Calculated properties

GaInN$_2$ (100) surface in No. 115 / r2SCAN / surface energy γ 1.69 J m⁻²
Fe$_{16}$ZrHf$_3$Sc$_4$ (201) surface in No. 35 / r2SCAN / surface energy γ 2.51 J m⁻²
InTl$_2$Se$_3$ (100) surface in No. 72 / r2SCAN+rVV10 / surface energy γ 0.33 J m⁻²
Mn2CrSbO6 in R3, (0001) surface / r2SCAN+U / surface energy γ 0.75 J m⁻²